First-principles data

Q: What does RPA@r²SCAN give for BeCdO2 (space group Pmc21)?
A: The energy relative to the Pmn21 phase is -24.91 meV atom⁻¹.